| compound | space group | method | result |
|---|---|---|---|
| LaGdH2Cl4 | P-6m2 | r2SCAN+rVV10 | formation energy -2.11 eV per atom |
| chromium tantalate | P2<sub>1</sub>/c | r2SCAN+U | volume 10.9 Å³ per atom |